Computed values

Task: estimate the r2SCAN+rVV10 result for Ba3 S6 U1 Zr1 (#167).
Answer: magnetic moment per atom 0.0 Bohr magnetons per atom

Task: estimate the r2SCAN meta-GGA result for FePt2Cu (P4/mmm).
Answer: largest sphere-integrated spin magnetic moment 3.50 μB

Task: estimate the r2SCAN meta-GGA result for TiPt5Al (P4/mmm).
Answer: average interband contribution to Im(ε) in the 800–2500 nm range 19

Q: What does r2SCAN meta-GGA give for Ca1 Cs3 F9 Sn2 (#164)?
A: The conduction-band effective mass parallel to the ab plane is 1.5 m₀ and the electron effective mass along c is 1.3 m₀.

Q: What does r2SCAN meta-GGA give for I1 In2 O8 Tl1 (#65)?
A: The hole effective mass along the c axis is 1.0 m₀, the hole effective mass along the a axis is 1.1 m₀ and the b-axis hole effective mass is 12 m₀.

Task: estimate the r2SCAN+U result for Cs4 O17 Pu3 Si4 (#1).
Answer: total spin moment M_spin with spin–orbit coupling (SOC) 9.56 μB per formula unit

Q: What does r2SCAN meta-GGA give for As6 H4 Mg7 O24 (#2)?
A: The elastic tensor component C24 is -0.1 GPa, the elastic tensor component C25 is 1.0 GPa, the elastic tensor component C26 is 2.5 GPa, the elastic tensor component C34 is -2.0 GPa, the elastic tensor component C35 is -8.8 GPa and the elastic tensor component C36 is -0.7 GPa.

Task: estimate the r2SCAN shifted to the HSE06 gap result for Ge2 O9 Sr3 Ti1 (#164).
Answer: n(0) 2.04, high-frequency relative permittivity 4.14, 589 nm refractive index 2.08, zero-frequency electronic birefringence Δn(0) 0.001, birefringence Δn at 589 nm 0.002 and νd 30

Q: What does r2SCAN shifted to the HSE06 gap give for Cr1 Mg1 O6 Pu1 (#14)?
A: The refractive index nb at 589 nm is 2.33, the refractive index at 589 nm at 38° to the c axis is 2.50 and the n(589 nm) at 34° from the a axis is 2.71.

Task: estimate the r2SCAN meta-GGA result for As5 Rh5 V4 (#82).
Answer: ΔE(VB1–VB2) 0.02 eV

Q: What does r2SCAN meta-GGA give for Ti2 V3 W2 (#166)?
A: The d ln M/d ln V is 2.29 and the B is 174 GPa.

Q: What does r2SCAN+rVV10 shifted to the HSE06 gap give for C₁₄H₁₆Cl₂N₄O₄ (#15)?
A: The refractive index nearly perpendicular to (100) at a wavelength of 589 nm is 1.68, the refractive index nb at 589 nm is 1.76 and the refractive index at 589 nm at 4° to the c axis is 1.97.

Q: What does r2SCAN+U give for F8 In2 Mn1 (#12)?
A: The E_f is -2.8 eV atom⁻¹.

Q: What does r2SCAN meta-GGA give for Ga2 In1 Zn2 (#127)?
A: The unscreened free-carrier plasma energy ħω_p is 10.09 eV, the lowest principal unscreened plasma frequency is 9.59 eV, the lowest plasmon energy is 12.36 eV, the quasi-static Q_LSPR (−ε1/ε2) at 633 nm is 3.9, the αs (opaque sample) is 6 % and the visible light transmittance of a 10 nm film is 12 %.

Q: What does r2SCAN+U give for At1 Ni1 O6 Ra1 (#5)?
A: The number of electrons in occupied 3d states per Ni atom is 8.0, the normalized first moment of the occupied Ni 3d projected density of states about the VBM is -3.34 eV, the number of electrons in occupied 6p states per At atom is 1.5, the normalized first moment of the occupied At 6p projected density of states about the VBM is -5.78 eV, the number of electrons in occupied 2p states per O atom is 4.9 and the normalized first moment of the occupied O 2p projected density of states about the VBM is -2.57 eV.

Q: What does r2SCAN meta-GGA give for Au6 In2 Sb1 (#164)?
A: The ħω_p is 6.67 eV, the vF,rms is 10.4 ×10⁵ m/s, the figure of merit ρ0λ is 12.0 ×10⁻¹⁶ Ω m², the lowest Drude plasma frequency is 5.72 eV, the ωp,max is 7.09 eV and the product of bulk resistivity and mean free path (ρ0λ) along the optimal axis is 10.5 ×10⁻¹⁶ Ω m².